First-principles data

Crystal, Symmetry, System, Method, Remark, Result
CrB-type NiB, -, -, HSE, -, DOS near EF (about ±0.2 eV) 0.191 states/eV per atom; mean Fermi velocity ⟨vF⟩ 6.875 10⁵ m/s
tetragonal Cd2Pt2Ba, I4/mmm, at 3 GPa, GGA-PBEsol, -, DOS near EF (about ±0.2 eV) 0.404 states/eV per atom
orthorhombic In4BSb5, Imm2, +0.5% biaxial strain in the (001) plane, LDA, -, DOS near EF (about ±0.2 eV) 0.050 states/eV per atom
TiNi3, Pm-3m, on the lattice of TiIr3, TM, "doubtful: the average over energy may be far from the value at the Fermi level itself, and can even change the other way", DOS near EF (about ±0.2 eV) 0.800 states/eV per atom; mean Fermi velocity ⟨vF⟩ 1.300 10⁵ m/s
orthorhombic AlCuPtIr, Pmmm, -, optB88-vdW, -, DOS near EF (about ±0.2 eV) 0.418 states/eV per atom; mean Fermi velocity ⟨vF⟩ 4.146 10⁵ m/s
tetragonal Rh2TaMg, P4/mmm, on the lattice of MgWRh2, TM, -, DOS near EF (about ±0.2 eV) 0.747 states/eV per atom; mean Fermi velocity ⟨vF⟩ 5.265 10⁵ m/s
tetragonal VW2HfC4, P4/mmm, -, GGA-PBEsol, -, DOS near EF (about ±0.2 eV) 0.444 states/eV per atom; Hill-averaged shear modulus GH 215.9 GPa; VRH Young's modulus 533.4 GPa; single-crystal elastic constant C11 725.6 GPa; single-crystal elastic constant C12 132.9 GPa; single-crystal elastic constant C13 138.9 GPa
tetragonal Pd6YSi, P4/mmm, -, GGA-PBEsol, -, DOS near EF (about ±0.2 eV) 0.409 states/eV per atom; Hill-averaged shear modulus GH 48.18 GPa; VRH Young's modulus 132.0 GPa; single-crystal elastic constant C11 196.4 GPa; single-crystal elastic constant C12 159.7 GPa; single-crystal elastic constant C13 146.5 GPa